[TPSS] B2 TiRu (Pm-3m), -1% uniaxial strain along [111]: density of states within about 0.2 eV of the Fermi level = 0.263 states/eV per atom, mean Fermi velocity = 6.865 10⁵ m/s, energy relative to the unstrained cell = 1.337 meV/atom, uniaxial stress, positive in tension = -2.629 GPa
[DFT-r2SCAN] Lu₂SSe₂ (No. 71): mean electron mass = 0.38 m_e
[r2SCAN-L] Hg₄Mg₂SSe₅ (No. 156), -1% (0001) biaxial strain: theoretical band gap = 0.00 eV
[DFT-PBEsol] CrNb₃ (No. 194): bulk modulus = 194 GPa
[DFT (LDA)] Rh₂BaO₆ (No. 162) (remark: doubtful: the result may owe much to the strain of another method's geometry): density of states within about 0.2 eV of the Fermi level = 0.649 states/eV per atom
[DFT-r2SCAN] Bi2Te3 (P21/m) (remark: doubtful: two programs disagree under PBEsol): refractive index at 589 nm = 5.757; vs experiment: Bi2Te3 (phase not stated): refractive index 9.2 (mean over infrared transmission region)
[HSE06+D3(BJ)] ReF₆ (No. 148): largest spin moment on one atom = 0.534 μB
[DFT-PBEsol] PtCoFeV (No. 47) (remark: doubtful): theoretical band gap = 0.00 eV
[DFT-HSE06] Al₄CoCu₂ (No. 123) (remark: without LO-TO splitting): top optical phonon = 349 cm-1
[DFT-PBEsol] HgCoF₂ (No. 166), tetrahedral spin order: net moment = 0.00 μB/atom
[DFT-r2SCAN] LaMg₂Ba (No. 225): energy of formation = -0.01 eV/atom
[DFT-HSE06] Mg3Hg2STe4 (R3m): theoretical smallest direct gap = 1.200 eV
[mTASK] Al₃In₅Ba₂ (No. 115), at a pressure of 1 GPa: theoretical band gap = 0.00 eV
[DFT-PBEsol] Mo₂BaO₄ (No. 74): net moment = 0.00 μB/atom
[DFT-PBEsol] Sc3Co2Ga (P4/mmm), spins ferromagnetic: lattice constant a = 3.137 Å, lattice constant c = 9.653 Å, density = 5.637 g/cm³, mean distance to the nearest neighbour = 2.697 Å
[mBJ] Al5Ga3N8 (C222), -0.75% uniaxial strain along [100]: mean electron mass = 0.38 m_e
[DFT-PBEsol] PdMn₃Ti₄ (No. 123), under uniaxial strain of +1.6% in the [110] direction, other dimensions fixed: density of states within about 0.2 eV of the Fermi level = 0.673 states/eV per atom, spin polarisation near the Fermi level = -28.56 %, largest spin moment on one atom = 0.375 μB, energy relative to the unstrained cell = 2.831 meV/atom, uniaxial stress, positive in tension = 5.123 GPa
[PET-OMAD-S+D3(BJ) (machine-learned potential)] C₁₀H₁₈Br₂N₄S₂Sn (No. 2), at a pressure of 1.5 GPa: lowest optical phonon at the zone centre (negative if imaginary) = 55.03 cm⁻¹
[SCAN+rVV10] AlAu₂Pd₂ (No. 139): energy of formation = -0.58 eV/atom
[DFT-PBEsol] Pt₇Nb₆ (No. 166): energy of formation = -0.47 eV/atom
[DFT-r2SCAN] GaPt₆Nb (No. 123): bulk modulus = 251 GPa
[DFT-r2SCAN] AuNiF6 (P3): density of states within about 0.4 eV of the Fermi level = 0.290 states/eV per atom, spin polarisation near the Fermi level = -21.77 %, largest spin moment on one atom = 1.674 μB, energy relative to the R-3 order = 5.678 meV/atom
[DSH] VMgO₃ (No. 63), (010) biaxial strain, ε∥ = -3%, ε⊥ = 0: net moment = 0.20 μB/atom
[DFT-PBEsol] Cu3AsS2Se2 (Fmm2), +2.4% biaxial strain in the (100) plane, other dimensions held: density of states within about 0.2 eV of the Fermi level = 0.360 states/eV per atom, energy relative to the unstrained cell = 11.51 meV/atom, mean in-plane stress, positive in tension = 3.848 GPa